Simulation summary

Ag4Al7(001) surface (No. 12), d_slab = 6.6 Å; GGA-PBEsol; specific surface energy: 1.12 J/m2
AuGaNi2(100) surface (No. 51), d_slab = 8.9 Å; HSE (remark: doubtful: it includes the strain energy of another functional's geometry); specific surface energy: 1.58 J/m2
Ni6SnTe2(100) surface (No. 107), d_slab = 5.6 Å; r²SCAN; specific surface energy: 1.21 J/m2
CuGe2Sr2(001) surface (No. 12), d_slab = 9.9 Å; vdW-DF3-opt2 (remark: doubtful: it includes the strain energy of another functional's geometry); specific surface energy: 0.88 J/m2
Sr2PdAg (Fm-3m), (110) surface, 5.3 Å film; r²SCAN; specific surface energy: 0.51 J/m2
Ti2Cr (I4/mmm), (101) surface, 14.5 Å film; GGA-PBEsol; specific surface energy: 2.52 J/m2
AgIn4(110) surface (No. 139), d_slab = 7.0 Å; DFT-LDA (remark: doubtful: it includes the strain energy of another functional's geometry); specific surface energy: 0.59 J/m2
CdPb2SnTe4(110) surface (No. 99), d_slab = 12.6 Å; r²SCAN; specific surface energy: 0.16 J/m2
Cl4CuLi3(11-20) surface (No. 160), d_slab = 9.5 Å; HISS (remark: doubtful: it includes the strain energy of another functional's geometry); specific surface energy: 0.21 J/m2
corundum-type In2O3(0001) surface (No. 167), d_slab = 4.9 Å; SevenNet-l3i5 (machine-learned potential); specific surface energy: 1.04 J/m2
Cr2O6Re(100) surface (No. 136), d_slab = 9.0 Å; GGA-PBEsol; specific surface energy: 1.46 J/m2
Al2C2MnMo3(11-20) surface (No. 156), d_slab = 5.9 Å; PET-OMat-S (machine-learned potential); specific surface energy: 2.35 J/m2
S4SeZn5(100) surface (No. 119), d_slab = 3.8 Å; GGA-PBEsol; specific surface energy: 0.40 J/m2
Co8Ga(001) surface (No. 139), d_slab = 5.2 Å; r²SCAN; specific surface energy: 2.25 J/m2
CdHg2S4Zn(100) surface (No. 121), d_slab = 8.6 Å; DFT-LDA (remark: doubtful: it includes the strain energy of another functional's geometry); specific surface energy: 0.86 J/m2
V3B3C (Cmcm), (001) surface, 7.4 Å film; PET-OMat-S (machine-learned potential); specific surface energy: 3.35 J/m2
HfPt7(100) surface (No. 139), d_slab = 3.9 Å; GGA-PBEsol; specific surface energy: 2.37 J/m2
F3Sn(001) surface (No. 225), d_slab = 8.7 Å; SevenNet-0 (machine-learned potential); specific surface energy: 0.14 J/m2
TiW2 (I4/mmm), (001) surface, 4.7 Å film; GGA-PBEsol; specific surface energy: 4.22 J/m2
CaMg2Y3 (P4/mmm), (110) surface, 7.9 Å film; PET-OMAD-S (machine-learned potential); specific surface energy: 0.79 J/m2
Hf2MoSi2(101) surface (No. 127), d_slab = 11.4 Å; r²SCAN; specific surface energy: 2.61 J/m2
FLaO3Se(010) surface (No. 2), d_slab = 13.4 Å; GGA-PBEsol; specific surface energy: 0.53 J/m2
PdNiF6 (R-3), (11-20) surface, 7.4 Å film; HSE; specific surface energy: 0.69 J/m2
CoH6K2Mg(11-20) surface (No. 164), d_slab = 11.5 Å; r²SCAN; specific surface energy: 0.28 J/m2
BaSe3(001) surface (No. 63), d_slab = 5.8 Å; PET-OMAD-S (machine-learned potential); specific surface energy: 0.18 J/m2
TaNbWMo (P4mm), (110) surface, 9.0 Å film; r²SCAN; specific surface energy: 2.89 J/m2
Ir3Pt(110) surface (No. 123), d_slab = 9.6 Å; HSE (remark: doubtful: it includes the strain energy of another functional's geometry); specific surface energy: 2.98 J/m2
Sc2Se (Pnma), (100) surface, 3.6 Å film; HSE (remark: doubtful: it includes the strain energy of another functional's geometry); specific surface energy: 0.91 J/m2
CS2Se3Y6(010) surface (No. 12), d_slab = 11.6 Å; PET-MAD-S 1.6 (machine-learned potential); specific surface energy: 0.94 J/m2
GeSY(101) surface (No. 129), d_slab = 17.2 Å; DFT-LDA (remark: doubtful: it includes the strain energy of another functional's geometry); specific surface energy: 1.04 J/m2
β-W(110) surface, d_slab = 8.0 Å; EAM (force field); specific surface energy: 2.02 J/m2 [experiment: W (Im-3m): mean surface energy 2.8 J/m² (solid-vapor surface)]
C2Mg(110) surface (No. 136), d_slab = 5.5 Å; DFT-LDA (remark: doubtful: it includes the strain energy of another functional's geometry); specific surface energy: 0.92 J/m2